Task: estimate the DFT-r2SCAN result for Hf2ZrTi3Sn3 (space group Amm2).
Answer: mean interatomic distance between hafnium and its 11 nearest neighbouring atoms 3.117 Å